First-principles data

With DFT (r2SCAN), we obtain for Nb<sub>10</sub>Cr (C2/m, monoclinic) a calculated energy band gap of 0.0 eV.

With DFT (r2SCAN), we obtain for LaPb<sub>2</sub>BiO<sub>6</sub> (R-3, rhombohedral) a crystallographic density D<sub>x</sub> of 8.571 g/cm3, a mean distance to the closest neighbouring atom of 2.231 Å, a cell length a of 6.287 Å, a c-axis length of 14.57 Å and a mean bond length between the Pb site and its 3 nearest neighbours of 2.544 Å.